First-principles data

## CsSc7Ir6Pt2Al3Te2 (space group Pmmm, No. 47)
r2SCAN meta-GGA results
total magnetic moment per atom: 0.00 μB/atom

## CaHf7S12 (space group C2/m, No. 12), compare: mixture
DFT-LDA results
V0 (LDA): 20.01 Å³/atom
E_form calculated within the LDA: -1.722 eV/atom

## BiCuCl4 (space group P4122, No. 91), (110) facet
r2SCAN meta-GGA results
surface energy σ: 0.15 J m⁻²

## Ti3Au2C2Sb (space group R3m)
r2SCAN meta-GGA results
ΔEf: -0.64 eV/atom

## Ru3Al2Ge2 (space group I4/mmm, No. 139)
r2SCAN meta-GGA results
bulk elastic modulus: 201 GPa

## Y3Pd4 (space group R-3), (10-10) surface
r2SCAN meta-GGA results
electron work function: 3.25 eV

## TaIr4Sb (space group I4/mmm, No. 139), (001) facet
r2SCAN meta-GGA results
surface energy σ: 0.17 J m⁻²

## Hf2BeGe3Se (space group P4/nmm, No. 129)
r2SCAN meta-GGA results
mass density: 9.32 g/cm³
signed distance to the hull of all other phases (positive above): 45 meV atom⁻¹
E_coh: 5.04 eV/atom
DOS at the Fermi level: 0.12 per eV per atom

## GdY2Sc3O6(O2)3 (space group P1, No. 1)
r2SCAN meta-GGA results
ΔEf: -3.15 eV/atom

## ReRuAlSi2 (space group I4mm, No. 107)
r2SCAN meta-GGA results
ΔEf: -0.60 eV/atom

## GdBi4CrGe6Te15 (space group P3, No. 143)
r2SCAN+rVV10 results
remark: the magnetic order is undecided
largest local moment: 7.04 μ_B
magnetic polarization J: 0.14 T
energy change from FM to the most stable non-FM ordering: 0.0 meV per magnetic atom

## Os4Ir5 (space group I4/mmm, No. 139)
r2SCAN meta-GGA results
shear modulus: 263 GPa
elastic modulus (E): 643 GPa

## KVO2(OH)2 (space group P212121)
r2SCAN meta-GGA results
cell volume per atom: 13.4 Å³/atom

## AlTaO4 (space group I41md)
r2SCAN+rVV10 results
ΔEf: -3.22 eV/atom

## HgMo2Te4 (space group R-3m, No. 166), start: r²SCAN
G0W0 from r2SCAN results
minimum direct band gap Eg (G0W0 on r2SCAN): 1.53 eV
r2SCAN-based G0W0 direct–fundamental gap difference: 0.55 eV

## CaZn(CO3)2 (space group P-4, No. 81)
PBE0 results
ΔEf: -1.88 eV/atom